Formula, Space group, Theory, DOS within ~0.4 eV of EF [states/eV per atom]
Ti₄Cu₉Ag₃, Pm3̄m, DFT (PBEsol), 0.690